We ran hybrid DFT (HSE06) on MoN (molybdenum mononitride) [P6_3/mmc] (-1.5% biaxial strain in (11-20), no Poisson relaxation) and found that its density of states within about 0.2 eV of the Fermi energy is 0.268 states/eV per atom, its strain energy is 14.16 meV/atom and its average in-plane normal stress (+ tensile, − compressive) is -16.03 GPa.

When TiSn2S2Te2Se2 [C2/m] (-3% equibiaxial strain in (100)) is calculated with DFT (LDA), the density of states within about 0.2 eV of the Fermi energy is 0.345 states/eV per atom.

We ran hybrid DFT (HSE06) on ScZr2Au3Al3 [Amm2] and found that its density of states within about 0.2 eV of the Fermi energy is 0.307 states/eV per atom.

When zirconium copper sulfide (ZrCu3S4) [P-43m] is calculated with SCAN, the density of states within about 0.2 eV of the Fermi energy is 1.028 states/eV per atom.